First-principles data

When Sr2MgPd3Ge4 [P-4m2] is calculated with r²SCAN, the L* value is 83, the CIE 1976 a* coordinate is -5, the CIELAB yellow-blue coordinate b* is 23 and the C*_ab is 24.
When Ge2 Mn2 Th1 [I4/mmm, #139] is calculated with r²SCAN, the L* value is 76, the CIE 1976 a* coordinate is -1, the CIELAB yellow-blue coordinate b* is 4 and the C*_ab is 4.
When Ba1 Ga1 Mg4 [Pmma, #51] is calculated with r²SCAN, the L* value is 85, the CIE 1976 a* coordinate is -1, the CIELAB yellow-blue coordinate b* is -3 and the C*_ab is 3.
When Ca1 Ir1 Si1 Sr1 [R3m, #160] is calculated with r²SCAN+rVV10, the L* value is 76, the CIE 1976 a* coordinate is -11, the CIELAB yellow-blue coordinate b* is 5 and the C*_ab is 12.
We ran r²SCAN on Nb2V3Ni [R-3m] and found that its L* value is 83, its CIE 1976 a* coordinate is -2, its CIELAB yellow-blue coordinate b* is 4 and its C*_ab is 4.
We ran r²SCAN on Co1 Cu1 Ni1 Si1 [F-43m, #216] and found that its L* value is 78, its CIE 1976 a* coordinate is 0.00, its CIELAB yellow-blue coordinate b* is 9 and its C*_ab is 9.
When Pt2 W1 Zn1 [P4/mmm, #123] is calculated with r²SCAN, the L* value is 79, the CIE 1976 a* coordinate is 3, the CIELAB yellow-blue coordinate b* is 3 and the C*_ab is 4.
When La4 Mg1 Y1 [P4/mmm, #123] is calculated with r²SCAN, the L* value is 84, the CIE 1976 a* coordinate is 0.00, the CIELAB yellow-blue coordinate b* is -1 and the C*_ab is 1.
When MgZn2-type ThMn2 is calculated with r²SCAN, the L* value is 83, the CIE 1976 a* coordinate is 0.00, the CIELAB yellow-blue coordinate b* is 1 and the C*_ab is 1.
When In1 Ru1 Sc1 Y1 [P4mm, #99] is calculated with r²SCAN, the L* value is 76, the CIE 1976 a* coordinate is 4, the CIELAB yellow-blue coordinate b* is 1 and the C*_ab is 4.
When Ba1 Pd1 S3 Y1 [Cmcm, #63] is calculated with r²SCAN, the L* value is 51, the CIE 1976 a* coordinate is -3, the CIELAB yellow-blue coordinate b* is -3 and the C*_ab is 4.
When Ni3 Ti1 Zn2 [P4/mmm, #123] is calculated with r²SCAN, the L* value is 78, the CIE 1976 a* coordinate is 2, the CIELAB yellow-blue coordinate b* is 5 and the C*_ab is 5.